Computed values

LiPtSn [P63/mmc, no. 194] / DFT (r2SCAN) / net spin moment: 0.00 μ_B/atom
Cr2Mn3H5 [P-3m1, no. 164] / DFT (r2SCAN) / net spin moment: 0.00 μ_B/atom
H6B8O15 [Pc, no. 7] / r²SCAN+rVV10 / net spin moment: 0.00 μ_B/atom
FeGeF7 [P21/m, no. 11] / r²SCAN+U+rVV10 / net spin moment: 0.00 μ_B/atom
SrMgPF [C2/m] / DFT (r2SCAN) / net spin moment: 0.00 μ_B/atom
Fe6NiRh4Ga [I-4m2, no. 119] / DFT (r2SCAN) / net spin moment: 1.87 μ_B/atom
NbCuSiSb [P4/nmm, no. 129] / r²SCAN+rVV10 / net spin moment: 0.00 μ_B/atom
VSeF2 [P1, no. 1] / r²SCAN+U+rVV10 (remark: the magnetic order is undecided) / net spin moment: 0.49 μ_B/atom